| compound | symmetry | method | magnetic moment [μ_B/atom] |
|---|---|---|---|
| tetragonal Ba6CdSn3Nb2O18 | I4/m, #87 | r2SCAN | 0.00 |
| tetragonal Cd3Te2Br2 | P-4m2, #115 | r2SCAN+rVV10 | 0.00 |